Crystal, Case, Theory, Remark, Shortest edge length of the pseudo-cubic unit cell [Å], Intermediate axis length of the pseudocubic unit cell [Å], Longest pseudocubic lattice parameter [Å]
"lanthanum and tantalum co-doped o-HfO2 (Pbcn), dopant contents 3.12% La and 3.12% Ta of cation sites", "stress-free, one quasi-random Hf30LaTaO64 cell", r2SCAN meta-GGA, not checked against measurements, 4.925, 5.234, 5.747
"non-polar orthorhombic (Pbcn) HfO2 with Al on 6.25% of the cation sites and compensating vacancies on 1.56% of the O sites, with the dopants filling adjacent cation planes in turn, normal to the polar phase's c axis", "stress-free, Hf30Al2O63 cell", r2SCAN meta-GGA, not checked against measurements, 4.883, 5.195, 5.713